Computed values

## Ru in P63/mmc, #194, atomic boron adsorbed on the (0001) surface, unreconstructed, with the A step (close-packed, with a square microfacet), on the vicinal (01-19) surface with terraces 10.5 Å wide on average, between A and B steps in turn, one B per 8.1 Å of step, with B in the terrace's middle, in an fcc hollow, bonded to 3 Ru of the terrace
DFT (PBEsol) results
remark: not checked against measurements; on a coarse k-mesh; may be a saddle
energy relative to the most stable mid-terrace site: 0.51 eV